Calculated properties

Crystal  Symmetry  Functional  Result
bismuth gallium chloride (Bi5Ga3Cl12)  #167  r2SCAN+rVV10  calculated minimum direct band gap 2.07 eV; calculated band gap including spin-orbit coupling 1.65 eV
LaRuIn  C2/m  r2SCAN  formation energy from the elements -0.4 eV atom⁻¹